Simulation summary

| Formula | Case | Functional | Remark | Result |
|---|---|---|---|---|
| β-Si3N4 | Rh_i, net spin 1 μB at charge 0 and 0 μB at charge -1 | r²SCAN | this method missed its lab check | acceptor level (0/1−) above Ev 3.08 eV; acceptor level (0/1−) below Ec 1.91 eV |
| Yb-substituted wurtzite GaN (8.33% cation-site substitution) | stress-free, one quasi-random Ga44Yb4N48 cell, lowest unconstrained path found for polarization reversal in 48 formula units | LDA | not checked against measurements | ferroelectric switching barrier 104.4 meV per formula unit |
| gaseous Rh(hfac)(C2H4) | name: (ethylene)(hexafluoroacetylacetonato)rhodium | PBE0-D3(BJ)//ωB97X-D3(BJ) | not checked against measurements | VIE 7.99 eV; IP_ad 7.83 eV; VEA 1.42 eV; AEA 1.88 eV; vertical photodetachment energy of the anion 2.30 eV |
| pristine W(110) | surface W atom (bonded to 10 W, and to F of the adsorbate; 0.1 Å above the adsorbate-free surface's top heavy atom; one of 5 alike) beside reacted ClF3 (split into Cl (on W) and 3 × F (on W)), coverage 0.88 per nm² | r2SCAN+rVV10 | other products may be lower | minimum bond distance r_min(W–W) 2.62 Å; upper end of the W–W bond-length range 3.20 Å; d(W–F_ads) 2.12 Å |